Simulation summary

| crystal | space group | case | theory | remark | ΔEf [eV] |
|---|---|---|---|---|---|
| Ru2Cl3Br3 | Amm2 | neutral Cl vacancy defect (site 1 of 2), 32-atom supercell, referenced to the pure elements | MACE-MPA-0 (machine-learned potential) | doubtful: it includes the strain energy of another functional's geometry | 2.29 |
| BiSb3S3Te3 | - | neutral Bi antisite on the Te site (site 2 of 3) in a sheet, 20-atom supercell, referenced to the pure elements | PET-OMat-S+D3(BJ) (machine-learned potential) | - | 0.72 |
| SbInSeTe2 | - | neutral Te-on-Se antisite in a sheet, 35-atom cell, from the pure elements | PET-OMAD-S+D3(BJ) (machine-learned potential) | - | 0.42 |
| TaWSe4 | P-6m2 | neutral Ta vacancy defect, 24-atom supercell, referenced to the pure elements | r2SCAN+rVV10 | doubtful: it includes the strain energy of another functional's geometry | 3.99 |
| ScInN2 | P3m1 | neutral Sc vacancy defect (site 2 of 3), 36-atom supercell, referenced to the pure elements | LDA | doubtful: it includes the strain energy of another functional's geometry | 9.40 |
| SnGeSi10 | P1 | neutral Li interstitial, 24-atom cell, from the pure elements | PET-OMat-S (machine-learned potential) | - | 0.14 |
| Ga5AlP3Sb3 | P3m1 | neutral Sb antisite on the P site (site 3 of 3), 36-atom supercell, referenced to the pure elements | PBE | doubtful | 0.39 |
| Ta2W2GeSi7 | Cm | neutral Si vacancy defect (site 3 of 7), 36-atom supercell, referenced to the pure elements | PBE | doubtful: it includes the strain energy of another functional's geometry | 2.57 |
| Sn3Si5 | P-43m | neutral Li at an interstitial site, Sn-rich environment, 32 atoms per supercell | r2SCAN | - | 0.15 |
| Al8C3Si3 | P-1 | neutral Si vacancy defect (7-fold site), 28-atom supercell, referenced to the pure elements | PBEsol+D3 | doubtful: it includes the strain energy of another functional's geometry | 0.37 |
| W2SSe3 | P-6m2 | neutral Se antisite on the S site, 36-atom supercell, referenced to the pure elements | LDA | doubtful: it includes the strain energy of another functional's geometry | 0.70 |
| GST124 (GeSb2Te4) | R-3m | neutral Te vacancy defect (next to 3 Ge and 3 Te), 28-atom supercell, referenced to the pure elements | r2SCAN | doubtful: it includes the strain energy of another functional's geometry | 0.58 |
| Sc3AlN4 | R-3m | neutral N vacancy defect (next to 6 Sc), 32-atom supercell, referenced to the pure elements | PET-OMat-S (machine-learned potential) | - | 3.89 |
| Mg3CdF8 | P2/m | neutral F vacancy defect (site 4 of 4), 24-atom supercell, referenced to the pure elements | PBE+D3(BJ) | - | 6.42 |
| ScNbInC | P-6m2 | neutral In vacancy defect (next to 6 In and 6 Sc), 32-atom supercell, referenced to the pure elements | PBEsol | - | 1.73 |
| GeSiO4 | C2221 | neutral interstitial O, 24-atom supercell, referenced to the pure elements | PBEsol | - | 1.76 |
| tetrarooseveltite (bismuth arsenate) | - | neutral Cu at an interstitial site, 24-atom supercell, referenced to the pure elements | PBEsol | - | 3.46 |
| LuF3 | P-3c1 | neutral F vacancy (next to 9 F and 3 Lu), 24-atom cell, F-rich | revPBE+D3(BJ) | doubtful: it includes the strain energy of another functional's geometry | 6.28 |
| PbSi5C6 | P3m1 | neutral C vacancy (site 5 of 6), 36-atom cell, from the pure elements | MACE-MPA-0 (machine-learned potential) | - | 3.19 |
| Cd2SSe | P3m1 | neutral interstitial Cd, 36-atom supercell, referenced to the pure elements | PBEsol | - | 1.81 |
| YScAlN3 | P1 | neutral Y vacancy defect (site 2 of 2), 24-atom supercell, referenced to the pure elements | PET-OMat-S (machine-learned potential) | - | 7.80 |
| SnSi4C5 | R3m | neutral Si antisite on the Sn site, 40-atom supercell, referenced to the pure elements | PBE+D3(BJ) | doubtful: it includes the strain energy of another functional's geometry | -3.85 |
| Sc2AlN3 | Immm | neutral Al-on-Sc antisite, 30-atom cell, from the pure elements | PW91 | doubtful: it includes the strain energy of another functional's geometry | 1.72 |
| half-Heusler IrMnSb | - | neutral Ir antisite on the Mn site, 24-atom supercell, referenced to the pure elements | BLYP | doubtful: it includes the strain energy of another functional's geometry | 1.26 |
| SnGeSSe | R3m | neutral Sn vacancy defect, 28-atom supercell, referenced to the pure elements | PET-MAD-S 1.6 (machine-learned potential) | - | 0.55 |
| InGaAl2N4 | Pm | neutral N vacancy defect (site 3 of 4), 32-atom supercell, referenced to the pure elements | PBEsol | - | 4.01 |
| MoNbS4 | P-6m2 | neutral Nb-on-Mo antisite, under -1.2% of biaxial strain in the (0001) plane, 24-atom cell, from the pure elements | PBE+D3(BJ) | - | -0.42 |
| PtPdTe4 | P21/c | neutral Ar interstitial, 24-atom cell, from the pure elements | PBEsol | doubtful | 5.02 |
| W2S3Se | R3m | neutral W vacancy defect (next to 6 S), 24-atom supercell, referenced to the pure elements | optB88-vdW | doubtful: it includes the strain energy of another functional's geometry | 5.85 |
| Pb3S2Se | P-3m1 | neutral Pb-on-Se antisite, 36-atom cell, from the pure elements | SevenNet-0 (machine-learned potential) | - | 1.83 |
| Mg2TiSiO6 | R3 | neutral Mg antisite on the Ti site, 40-atom supercell, referenced to the pure elements | r2SCAN | - | 6.91 |
| Mo2SeTe3 | P3m1 | neutral Te vacancy defect (site 2 of 3), 24-atom supercell, referenced to the pure elements | r2SCAN+rVV10 | - | 2.98 |